First-principles data

B3 aluminum phosphide, Ni incorporated on the Al sublattice (Ni(Al)); r2SCAN (remark: this charge state isn't settled); distance from the Ni atom to its nearest neighbour, P (charge +2): 2.23 Å; displacement of the Ni atom from the lattice site (charge +2): 0.00 Å